Simulation summary

When InAsF₆(112̄0) (R3̄, rhombohedral) (15.2 Å thick film) is calculated with TM, the computed smallest direct gap is 3.682 eV.

We ran MACE-MPA-0 (machine-learned potential) on a neutral O monovacancy (site 2 of 7) in Mg₂CdZn₄O₇ (R3m, rhombohedral) (42-atom cell, μi = μi(pure element)) and found that its formation enthalpy is 4.32 eV.

We ran SCAN on Se replacing Te in AgAlSTe (I2₁2₁2₁, orthorhombic) (on 1 of 8 sublattice sites) (remark: doubtful: it includes the strain energy of another functional's geometry) and found that its ΔE_sub is -0.73 eV.

When BaSrPdAg (C2, monoclinic) is calculated with r²SCAN, the lattice constant a is 4.445 angstrom, the unit-cell parameter b is 11.85 angstrom, the lattice parameter c is 4.754 angstrom, the calculated density is 5.826 g cm⁻³, the average nearest-neighbour interatomic distance is 3.088 angstrom and the average distance d_avg from Sr to the 7 nearest atoms is 3.346 angstrom.

When a neutral Al vacancy (next to 1 As and 3 Sb) in In3Al3As2Sb4 (Cm) (36-atom cell, from the pure elements) is calculated with vdW-DF2 (remark: doubtful: it includes the strain energy of another functional's geometry), the formation enthalpy is 0.46 eV.

When KCuH₂ (C2/m, monoclinic) is calculated with GGA-PBEsol, the heat of formation is -0.17 eV/atom.

When Pt replacing Pd in SrPdAg₄ (P6̄m2, hexagonal) (on 1 of 6 sublattice sites) is calculated with SOGGA11, the DOS near EF (about ±0.4 eV) is 0.306 states/eV per atom.

We ran GGA-PBEsol on MgPt₄Zn₃ (I4/mmm, tetragonal) and found that its DOS near EF (about ±0.4 eV) is 0.232 states/eV per atom.